Computed values

vdW-DF2 predicts that tetragonal NiBaS2 (#129) (+1% uniaxial strain along [110]) has a mean density of states in a window of roughly ±0.2 eV centred on E_F of 0.636 states/eV per atom, an E_strain of 0.911 meV per atom and an axial stress under uniaxial loading (tensile positive) of 1.181 GPa.
PET-OMat-S (machine-learned potential) predicts that tetragonal Sc4YN5 (#87) (remark: without LO-TO splitting) has a highest optical phonon frequency at Γ of 553 1/cm.